Simulation summary

gaseous Mo(EtCp)(CO), name: carbonyl(ethylcyclopentadienyl)molybdenum by B2GP-PLYP-D3(BJ)//ωB97X-D3(BJ) (remark: not checked against measurements; spin-contaminated) -> vertical electron affinity 0.63 eV
gaseous Ta(O)H2, name: dihydridooxotantalum by ωB97M-V//ωB97X-D3(BJ) (remark: not checked against measurements; spin-contaminated) -> vertical electron affinity 1.02 eV
gaseous GeClI2, name: chlorodiiodogermyl radical by CCSD(T)//ωB97X-D3(BJ) (remark: not checked against measurements; probably a little low, as the bonds to iodine come out too short) -> vertical electron affinity 2.99 eV, anion vertical detachment energy 4.13 eV
gaseous Nb(NtBu)Cl2, name: (tert-butylimido)dichloroniobium by ωB97M-V//ωB97X-D3(BJ) (remark: not checked against measurements; spin-contaminated) -> vertical electron affinity 1.45 eV
gaseous PtI3, name: platinum triiodide by ωB97M-V//ωB97X-D3(BJ) (remark: not checked against measurements; probably a little low, as the bonds to iodine come out too short) -> vertical electron affinity 3.81 eV
gaseous O3, name: ozone by r2SCAN-D4//ωB97X-D3(BJ) (remark: not checked against measurements) -> vertical electron affinity 2.01 eV, anion vertical detachment energy 2.44 eV
gaseous CuH(hfac), name: (hexafluoroacetylacetonato)hydridocopper by B2GP-PLYP-D3(BJ)//ωB97X-D3(BJ) (remark: not checked against measurements; the double hybrid and the other functionals disagree) -> vertical electron affinity 3.14 eV, adiabatic electron affinity 3.54 eV, anion vertical detachment energy 4.23 eV
gaseous WCl5(NCMe), name: (acetonitrile)pentachlorotungsten by ωB97M-V//ωB97X-D3(BJ) (remark: not checked against measurements) -> vertical electron affinity 2.89 eV, adiabatic electron affinity 3.21 eV, anion vertical detachment energy 3.45 eV
gaseous AuI, name: gold monoiodide by r2SCAN-D4//ωB97X-D3(BJ) (remark: not checked against measurements; probably a little low, as the bonds to iodine come out too short) -> vertical electron affinity 2.09 eV, anion vertical detachment energy 2.34 eV
gaseous Si(SiCl3)Cl, name: chloro(trichlorosilyl)silicon by ωB97M-V//ωB97X-D3(BJ) (remark: not checked against measurements) -> vertical electron affinity 1.83 eV, adiabatic electron affinity 2.24 eV, anion vertical detachment energy 2.52 eV
gaseous Ru(EtCp)Me, name: (ethylcyclopentadienyl)(methyl)ruthenium by B2GP-PLYP-D3(BJ)//ωB97X-D3(BJ) (remark: not checked against measurements; an electronic state is unsure) -> vertical electron affinity 0.15 eV
gaseous Nb(NtBu)H, name: (tert-butylimido)hydridoniobium by ωB97M-V//ωB97X-D3(BJ) (remark: not checked against measurements; spin-contaminated) -> vertical electron affinity 0.65 eV
gaseous MoCp(CO), name: carbonyl(cyclopentadienyl)molybdenum by r2SCAN-D4//ωB97X-D3(BJ) (remark: not checked against measurements; a ground state's spin is unsure) -> vertical electron affinity 0.74 eV, adiabatic electron affinity 0.90 eV, anion vertical detachment energy 1.21 eV
gaseous SiOCl2, name: dichlorooxosilicon by B2GP-PLYP-D3(BJ)//ωB97X-D3(BJ) (remark: not checked against measurements) -> vertical electron affinity 0.34 eV, adiabatic electron affinity 1.79 eV, anion vertical detachment energy 3.04 eV
gaseous Nb(NH2)2, name: diamidoniobium by CCSD(T)//ωB97X-D3(BJ) (remark: not checked against measurements; spin-contaminated) -> vertical electron affinity 0.43 eV, adiabatic electron affinity 0.54 eV, anion vertical detachment energy 0.51 eV
gaseous Ni(CO)3, name: tricarbonylnickel by CCSD(T)//ωB97X-D3(BJ) (remark: not checked against measurements) -> vertical electron affinity 0.83 eV, adiabatic electron affinity 1.07 eV, anion vertical detachment energy 1.10 eV
gaseous ReI3, name: rhenium triiodide by CCSD(T)//ωB97X-D3(BJ) (remark: not checked against measurements; probably a little low, as the bonds to iodine come out too short) -> vertical electron affinity 2.41 eV, anion vertical detachment energy 3.14 eV
gaseous MnBr(CO)4, name: bromotetracarbonylmanganese by B2GP-PLYP-D3(BJ)//ωB97X-D3(BJ) (remark: not checked against measurements; spin-contaminated) -> vertical electron affinity 1.48 eV, adiabatic electron affinity 2.04 eV, anion vertical detachment energy 2.22 eV
gaseous OsI2, name: osmium diiodide by r2SCAN-D4//ωB97X-D3(BJ) (remark: not checked against measurements; probably a little low, as the bonds to iodine come out too short) -> vertical electron affinity 2.78 eV, anion vertical detachment energy 2.83 eV
gaseous CoI2, name: cobalt diiodide by B2GP-PLYP-D3(BJ)//ωB97X-D3(BJ) (remark: not checked against measurements; probably a little low, as the bonds to iodine come out too short) -> vertical electron affinity 3.08 eV, anion vertical detachment energy 3.16 eV
gaseous MoCl4I, name: tetrachloroiodomolybdenum by r2SCAN-D4//ωB97X-D3(BJ) (remark: not checked against measurements; probably a little low, as the bonds to iodine come out too short) -> vertical electron affinity 3.44 eV, anion vertical detachment energy 3.85 eV
gaseous VO2Cl, name: chlorodioxovanadium by CCSD(T)//ωB97X-D3(BJ) (remark: not checked against measurements; a large triples correction) -> vertical electron affinity 2.41 eV, anion vertical detachment energy 2.95 eV
gaseous PtMe, name: methylplatinum by CCSD(T)//ωB97X-D3(BJ) (remark: not checked against measurements; includes a large, rough spin-orbit shift) -> vertical electron affinity 1.62 eV, adiabatic electron affinity 1.66 eV, anion vertical detachment energy 1.65 eV
gaseous Ru(CO)2, name: dicarbonylruthenium by B2GP-PLYP-D3(BJ)//ωB97X-D3(BJ) (remark: not checked against measurements; an electronic state is unsure) -> vertical electron affinity 1.03 eV